{"compound": "Cd2SiO4 (cadmium orthosilicate)", "space_group": "Fddd", "system": "(110) facet", "method": "r²SCAN", "surface energy [J/m2]": 0.9}
{"compound": "Ag4HgGe2S7", "space_group": "Cc", "system": "(110) facet", "method": "r²SCAN", "surface energy [J/m2]": 0.3}
{"compound": "TbAg8Al4", "space_group": "I4/mmm", "system": "(211) facet", "method": "r²SCAN", "remark": "perhaps lowered by a distortion", "surface energy [J/m2]": 1.0}
{"compound": "ZrAuGe2", "space_group": "P4/mmm", "system": "(111) facet", "method": "r2SCAN+rVV10", "surface energy [J/m2]": 1.0}
{"compound": "Y2Pd5Ga5", "space_group": "Pmmm", "system": "(120) facet", "method": "r²SCAN", "surface energy [J/m2]": 1.3}
{"compound": "NaB6", "space_group": "Pm-3m", "system": "(110) facet", "method": "r²SCAN", "surface energy [J/m2]": 1.7}
{"compound": "orthorhombic distrontium silicide", "space_group": "Pnma", "system": "(102) facet", "method": "r²SCAN", "surface energy [J/m2]": 0.7}
{"compound": "Cu2ZnGeTe2S2", "space_group": "C2", "system": "(111) facet", "method": "r²SCAN", "remark": "may be polar", "surface energy [J/m2]": 0.4}
{"compound": "hcp silver", "space_group": "P63/mmc", "system": "(10-11) facet", "method": "r²SCAN", "surface energy [J/m2]": 1.0, "measured": "Ag (Fm-3m): mean surface energy = 1.14 J/m²"}
{"compound": "MoSi8As7S8", "space_group": "P1", "system": "(01-1) surface", "method": "r2SCAN+rVV10", "remark": "perhaps lowered by a distortion", "surface energy [J/m2]": 0.4}
{"compound": "Ni15RhSi8O32", "space_group": "P-1", "system": "(11-1) facet, another cut", "method": "r2SCAN+U", "remark": "may be polar", "surface energy [J/m2]": 1.8}
{"compound": "Al2BiSb", "space_group": "I-42d", "system": "(211) facet", "method": "r2SCAN+rVV10", "surface energy [J/m2]": 0.7}